gas-phase dissociation LaMe2⁻ → LaMe + CH3⁻ by ωB97M-V//ωB97X-D3(BJ) (remark: not checked against measurements) → E_diss at 0 K 3.26 eV
gas-phase dissociation SnH3(NEt2)⁻ → SnH2(NEt2)⁻ + H by ωB97M-V//ωB97X-D3(BJ) (remark: not checked against measurements; the ion is at best metastable) → E_diss at 0 K 0.91 eV
gas-phase dissociation GaH2(SMe)⁺ → GaH2 + SMe⁺ by ωB97M-V//ωB97X-D3(BJ) (remark: not checked against measurements) → E_diss at 0 K 3.87 eV
dissociation of gaseous ZrCl(OH)⁻ into ZrCl and OH⁻ by ωB97M-V//ωB97X-D3(BJ) (remark: not checked against measurements; a ground state's spin is unsure) → E_diss at 0 K 5.05 eV
gas-phase dissociation HiPr-fmd⁺ → CH3CHNHCHNCH(CH3)2⁺ + CH3, parent molecule: N,N'-diisopropylformamidine by ωB97M-V//ωB97X-D3(BJ) (remark: not checked against measurements) → E_diss at 0 K 1.31 eV
gas-phase dissociation SiH(NMe2)2⁺ → SiH(NMe2)⁺ + NMe2 by ωB97M-V//ωB97X-D3(BJ) (remark: not checked against measurements) → E_diss at 0 K 4.84 eV
gas-phase dissociation Ir(acac)⁻ → Ir + acac⁻, acac: acetylacetonato by ωB97M-V//ωB97X-D3(BJ) (remark: not checked against measurements; includes a large, rough spin-orbit shift; a ground state's spin is unsure) → E_diss at 0 K 1.11 eV
gas-phase Pt–F bond cleavage in PtF⁻ yielding Pt⁻ + F by ωB97M-V//ωB97X-D3(BJ) (remark: not checked against measurements; unsure, as CCSD(T) disagrees) → E_diss at 0 K 3.92 eV
gas-phase bond cleavage in SiCl3Br⁻ yielding SiCl2Br + Cl⁻ by ωB97M-V//ωB97X-D3(BJ) (remark: not checked against measurements) → E_diss at 0 K 1.97 eV
the gas-phase dissociation HfClBr⁺ → HfCl + Br⁺ by ωB97M-V//ωB97X-D3(BJ) (remark: not checked against measurements; includes a large, rough spin-orbit shift) → E_diss at 0 K 8.58 eV
the gas-phase dissociation Ta(OEt)3⁺ → Ta(OEt)2⁺ + OEt by ωB97M-V//ωB97X-D3(BJ) (remark: not checked against measurements; a ground state's spin is unsure; spin-contaminated; a structure keeps a stray imaginary mode) → E_diss at 0 K 5.61 eV
gas-phase fragmentation of BHFCl⁺ to F⁺ and neutral BHCl by ωB97M-V//ωB97X-D3(BJ) (remark: not checked against measurements) → E_diss at 0 K 12.79 eV
gas-phase dissociation RuMe(CO)⁺ → Ru(CO) + CH3⁺ by ωB97M-V//ωB97X-D3(BJ) (remark: not checked against measurements) → E_diss at 0 K 4.62 eV
the gas-phase dissociation Ta(vinyl)F4⁻ → Ta(vinyl)F3 + F⁻ by ωB97M-V//ωB97X-D3(BJ) (remark: not checked against measurements) → E_diss at 0 K 3.96 eV
the gas-phase dissociation GeCl2(OMe)⁻ → GeCl(OMe)⁻ + Cl by ωB97M-V//ωB97X-D3(BJ) (remark: not checked against measurements) → E_diss at 0 K 4.59 eV
gas-phase dissociation GeMeF2⁻ → GeMeF + F⁻ by ωB97M-V//ωB97X-D3(BJ) (remark: not checked against measurements) → E_diss at 0 K 2.98 eV